Task: estimate the OFR2 result for NiTlTe [C2/m] (on the lattice of NiTlSe).
Answer: DOS within ~0.2 eV of EF 0.355 states/eV per atom

Q: What does TM give for orthorhombic copper cadmium tin selenide [Pmm2, no. 25] (+4.5% shear strain between [001] and [010])?
A: The DOS within ~0.2 eV of EF is 0.077 states/eV per atom.

Task: estimate the DFT (LDA) result for tetragonal CaCoNiSi₂ [I4̄m2, no. 119] (on the lattice of CaCoNiGe2).
Answer: DOS within ~0.2 eV of EF 0.765 states/eV per atom and largest on-site spin moment 0.000 Bohr magnetons

Task: estimate the DFT (LDA) result for cubic RhFe₇ [Fm3̄m, no. 225] (on the lattice of RhNi7).
Answer: DOS within ~0.2 eV of EF 1.747 states/eV per atom and largest on-site spin moment 0.001 Bohr magnetons

Q: What does DFT-r2SCAN give for tetragonal ZrPt₄Au₄ [I4/mmm, no. 139]?
A: The DOS within ~0.2 eV of EF is 0.246 states/eV per atom.

Task: estimate the DFT (LDA) result for rhombohedral In₅N₃PAs [R3m, no. 160] (remark: doubtful).
Answer: DOS within ~0.2 eV of EF 0.092 states/eV per atom

Q: What does rSCAN give for TiAgF6 [Fm-3m] (on the lattice of HfAgF6)?
A: The DOS within ~0.2 eV of EF is 0.714 states/eV per atom.

Task: estimate the BEEF-vdW result for cubic Hf₆WSi [Pm3̄, no. 200].
Answer: DOS within ~0.2 eV of EF 1.582 states/eV per atom

Task: estimate the DFT-PBEsol result for NbTa4PtAl2 [Pm] (on the lattice of NbMo4PtAl2).
Answer: DOS within ~0.2 eV of EF 0.472 states/eV per atom

Task: estimate the DFT-HSE06 result for cubic IrPb₂ [Fm3̄m, no. 225] (on the lattice of IrSn2).
Answer: DOS within ~0.2 eV of EF 0.318 states/eV per atom and average Fermi velocity 9.709 10⁵ m/s

Task: estimate the DFT-r2SCAN result for TaSb [P213].
Answer: DOS within ~0.2 eV of EF 0.682 states/eV per atom, G_Hill 67.20 GPa, E_VRH 176.1 GPa, elastic stiffness constant C11 249.6 GPa, elastic stiffness constant C12 107.3 GPa and elastic stiffness constant C44 64.68 GPa

Q: What does r2SCAN+rVV10 give for La2AgGa [Fm-3m] (on the lattice of La2AgSi)?
A: The DOS within ~0.2 eV of EF is 0.911 states/eV per atom and the average Fermi velocity is 2.694 10⁵ m/s.

Q: What does DFT-HSE06 give for La4IrRh3Au2 [Cm] (+1.5% uniaxial strain along [100])?
A: The DOS within ~0.2 eV of EF is 0.430 states/eV per atom, the strain energy is 1.093 meV atom⁻¹ and the axial stress under uniaxial loading (tensile positive) is 0.934 GPa.

Q: What does DFT-PBEsol give for cubic IrNi₇ [Fm3̄m, no. 225] (+3% uniaxial strain along [001])?
A: The DOS within ~0.2 eV of EF is 1.812 states/eV per atom, the spin polarization near the Fermi level is -48.44 %, the largest on-site spin moment is 0.779 Bohr magnetons, the strain energy is 5.540 meV atom⁻¹ and the axial stress under uniaxial loading (tensile positive) is 5.680 GPa.

Q: What does DFT-PBEsol give for PbCrS2 [P4/nmm]?
A: The DOS within ~0.2 eV of EF is 0.395 states/eV per atom, the spin polarization near the Fermi level is -27.26 %, the largest on-site spin moment is 3.132 Bohr magnetons, the magneto-crystalline anisotropy energy (MAE) per volume (positive values favour an easy axis) is -0.043 MJ/m³ and the orbital moment of the most magnetic element is -0.019 Bohr magnetons.

Task: estimate the LDA (VWN) result for tetragonal Y₂CoCu [P4/mmm, no. 123] (remark: not the ground state).
Answer: DOS within ~0.2 eV of EF 0.834 states/eV per atom, average Fermi velocity 3.859 10⁵ m/s, spin polarization near the Fermi level -11.92 % and largest on-site spin moment 0.614 Bohr magnetons

Q: What does PBEsol+SOC give for tetragonal YTi₂Al₄ [I4/mmm, no. 139]?
A: The DOS within ~0.2 eV of EF is 1.021 states/eV per atom.

Task: estimate the DFT-r2SCAN result for Ir4Al5 [P-1].
Answer: DOS within ~0.2 eV of EF 0.202 states/eV per atom

Q: What does DFT (LDA) give for orthorhombic copper peroxide [Cmcm, no. 63]?
A: The DOS within ~0.2 eV of EF is 0.917 states/eV per atom.

Q: What does DFT-r2SCAN give for orthorhombic V₂TaGe₆ [C222, no. 21] (on the lattice of Hf2TaGe6)?
A: The DOS within ~0.2 eV of EF is 0.542 states/eV per atom.

Task: estimate the DFT-HSE06 result for orthorhombic Zr₃AlO [Cmcm, no. 63] (+1% biaxial strain in the (001) plane).
Answer: DOS within ~0.2 eV of EF 0.412 states/eV per atom, strain energy 2.722 meV atom⁻¹ and avg. in-plane stress (+ = tension) 2.537 GPa

Q: What does DFT-HSE06 give for orthorhombic ordered PbGe₀.₇₅Sn₀.₂₅ [Cmm2, no. 35] (+3% biaxial strain in the (100) plane, other dimensions held)?
A: The DOS within ~0.2 eV of EF is 0.219 states/eV per atom.

Q: What does vdW-DF give for tetragonal La₂Pd₄GaAl₃ [P4̄m2, no. 115]?
A: The DOS within ~0.2 eV of EF is 0.682 states/eV per atom.

Task: estimate the AM05 result for tetragonal Ti₄MnPd₃ [P4/mmm, no. 123].
Answer: DOS within ~0.2 eV of EF 1.036 states/eV per atom